With BEEF-vdW, we obtain for monoclinic In3AsS2Se4 (Cm, #8) a mh* (harmonic average over directions) of 0.660 m0.
Calculations on monoclinic BiSAt (P2_1/m, #11) with r2SCAN+D3(BJ) yield a mh* (harmonic average over directions) of 0.837 m0.
Calculations on monoclinic Cd2MgBa3O6 (C2, #5) with r2SCAN (remark: doubtful) yield a mh* (harmonic average over directions) of 5.357 m0.
With SOGGA, we obtain for Al4Si4As3P (Cm) a mh* (harmonic average over directions) of 0.241 m0.
With PBEsol, we obtain for rhombohedral ZnK4Sb2 (R-3m, #166) (remark: doubtful) a mh* (harmonic average over directions) of 1.623 m0.
With PBEsol, we obtain for cubic HgK2Se (Fm-3m, #225) a mh* (harmonic average over directions) of 0.519 m0, a polycrystalline shear modulus in the Voigt-Reuss-Hill approximation of 12.23 GPa, a Young's modulus (Voigt–Reuss–Hill average) of 30.67 GPa, a single-crystal elastic constant C11 of 33.20 GPa and a single-crystal elastic constant C12 of 14.56 GPa.
With r2SCAN, we obtain for tetragonal SnZn2Se4 (I-4, #82) a mh* (harmonic average over directions) of 0.314 m0.
Calculations on monoclinic In2HgTe2Se2 (P2, #3) with PBEsol yield a mh* (harmonic average over directions) of 0.132 m0, a polycrystalline shear modulus in the Voigt-Reuss-Hill approximation of 14.73 GPa, a Young's modulus (Voigt–Reuss–Hill average) of 38.11 GPa, a maximum zone-centre vibrational frequency of the computational cell of 200.2 cm-1, a ΔE_mix vs. P-42m HgIn2Se4 and P-42m HgIn2Te4 of 5.959 meV/atom and a Poisson's ratio from the Hill-averaged bulk and shear moduli of 0.293.
Calculations on orthorhombic BiOsSb (Pmn2_1, #31) with r2SCAN yield a mh* (harmonic average over directions) of 0.412 m0.
Calculations on monoclinic Ba2SiS2Se2 (P2_1/m, #11) with LDA (remark: doubtful) yield a mh* (harmonic average over directions) of 0.988 m0.
Calculations on rhombohedral Li2KAsBr6 (R-3, #148) with PBEsol yield a mh* (harmonic average over directions) of 2.195 m0, a polycrystalline shear modulus in the Voigt-Reuss-Hill approximation of 7.53 GPa, a Young's modulus (Voigt–Reuss–Hill average) of 19.05 GPa, a single-crystal elastic constant C11 of 33.38 GPa and a single-crystal elastic constant C12 of 9.88 GPa.
With r2SCAN+rVV10, we obtain for tetragonal Sc2Sr3O6 (I4/mmm, #139) a mh* (harmonic average over directions) of 1.289 m0.
With r2SCAN+D3(BJ), we obtain for orthorhombic GaAl2In2P4As (Imm2, #44) a mh* (harmonic average over directions) of 0.342 m0 and a maximum zone-centre vibrational frequency of the computational cell of 444.0 cm-1.
With r2SCAN, we obtain for monoclinic AuSbTe (C2/c, #15) a mh* (harmonic average over directions) of 0.207 m0.
Calculations on tetragonal Cu2BeBr4 (I-42m, #121) with GFN1-xTB (tight binding) yield a mh* (harmonic average over directions) of 2.763 m0, a polycrystalline shear modulus in the Voigt-Reuss-Hill approximation of 10.26 GPa, a Young's modulus (Voigt–Reuss–Hill average) of 27.15 GPa, a single-crystal elastic constant C11 of 31.82 GPa, a single-crystal elastic constant C12 of 18.19 GPa and a single-crystal elastic constant C13 of 23.80 GPa.
Calculations on trigonal Ca2GeSe3 (P-3m1, #164) with LDA yield a mh* (harmonic average over directions) of 0.606 m0.
Calculations on monoclinic AlGa2P2Sb (Cm, #8) with r2SCAN (remark: doubtful) yield a mh* (harmonic average over directions) of 0.214 m0.
Calculations on monoclinic AgBaI3 (C2/m, #12) with PBEsol yield a mh* (harmonic average over directions) of 0.574 m0, a polycrystalline shear modulus in the Voigt-Reuss-Hill approximation of 7.72 GPa, a Young's modulus (Voigt–Reuss–Hill average) of 20.54 GPa, a Poisson's ratio from the Hill-averaged bulk and shear moduli of 0.330, a longitudinal sound velocity vl (polycrystalline) of 2.391 km/s and a polycrystalline shear wave velocity of 1.204 km/s.
Calculations on orthorhombic Al3As2Sb (Pmn2_1, #31) with r2SCAN yield a mh* (harmonic average over directions) of 0.311 m0.
Calculations on rhombohedral ZnLiSeCl (R3m, #160) with r2SCAN (remark: doubtful) yield a mh* (harmonic average over directions) of 0.368 m0.
With OFR2, we obtain for rhombohedral SnSr4Se5 (R-3m, #166) a mh* (harmonic average over directions) of 2.478 m0.
Calculations on monoclinic CaNa2Cl4 (C2/m, #12) with HSE06 (remark: doubtful) yield a mh* (harmonic average over directions) of 3.952 m0.
Calculations on SrYAgS2Se (Cmcm) with r2SCAN+rVV10+SOC yield a mh* (harmonic average over directions) of 0.570 m0.
Calculations on LaRuBiO6 (P312) with r2SCAN (remark: doubtful) yield a mh* (harmonic average over directions) of 1.842 m0.
With PBEsol, we obtain for SrAl2S2Se2 (Cccm) a mh* (harmonic average over directions) of 0.744 m0, a polycrystalline shear modulus in the Voigt-Reuss-Hill approximation of 22.75 GPa, a Young's modulus (Voigt–Reuss–Hill average) of 56.70 GPa, a maximum zone-centre vibrational frequency of the computational cell of 473.5 cm-1, a Poisson's ratio from the Hill-averaged bulk and shear moduli of 0.246 and a longitudinal sound velocity vl (polycrystalline) of 4.379 km/s.
Calculations on ScTlS2 (R-3m) with PBEsol yield a mh* (harmonic average over directions) of 0.290 m0, a polycrystalline shear modulus in the Voigt-Reuss-Hill approximation of 33.30 GPa, a Young's modulus (Voigt–Reuss–Hill average) of 83.79 GPa, a single-crystal elastic constant C11 of 102.4 GPa and a single-crystal elastic constant C12 of 29.57 GPa.
With PBEsol, we obtain for hexagonal SrRbCO3F (P-6m2, #187) (remark: doubtful) a mh* (harmonic average over directions) of 1.854 m0.
With r2SCAN, we obtain for monoclinic SnCdMgSeS2 (Cm, #8) a mh* (harmonic average over directions) of 0.514 m0 and a ΔE_mix vs. P3m1 MgCdSnS3 and P3m1 MgCdSnSe3 of 5.456 meV/atom.
Calculations on monoclinic Hg2Cd2S3Te (Pc, #7) with r2SCAN yield a mh* (harmonic average over directions) of 0.215 m0, a maximum zone-centre vibrational frequency of the computational cell of 278.1 cm-1 and a ΔE_mix vs. Pmn21 Hg4S3Te and Pmn21 Cd4S3Te of 3.487 meV/atom.
With r2SCAN+rVV10, we obtain for Ca2PtO4 (Pbam) (remark: doubtful) a mh* (harmonic average over directions) of 2.073 m0.
With LDA, we obtain for rhombohedral FeRbF6 (R-3m, #166) (remark: doubtful) a mh* (harmonic average over directions) of 5.394 m0.
With r2SCAN, we obtain for triclinic PbCd2SiPAs3 (P1, #1) (remark: doubtful: the gap is so narrow that the bands may be inverted) a mh* (harmonic average over directions) of 0.097 m0.